First-principles data

With transition-state theory on r²SCAN+rVV10, we obtain for the reaction O-As(NMe2)2* + H2O → O-As(NMe2)(OH)* + HNMe2 (co-reactant's ligand exchange; following O-H* + As(NMe2)3 → O-As(NMe2)2* + HNMe2; the grafted As is bonded to one O of the surface) on (101) surface of α-cristobalite SiO2 with 4.9 Q³ silanols per nm² (calculated in a cell of 1.63 square nanometers) (remark: this method missed its lab check on barriers) a log10 reaction rate (s⁻¹ per free site, from the gas, 1 Torr, 100 °C) of -1.8, a log10 reaction rate (s⁻¹ per free site, from the gas, 1 Torr, 200 °C) of -1.0, a log10 reaction rate (s⁻¹ per free site, from the gas, 1 Torr, 300 °C) of -0.5, a log10 reaction rate (s⁻¹ per free site, from the gas, 1 Torr, 400 °C) of -0.1, a log10 surface reaction rate constant (s⁻¹, from the adsorbed state, 100 °C) of -1.2 and a log10 surface reaction rate constant (s⁻¹, from the adsorbed state, 200 °C) of 1.7.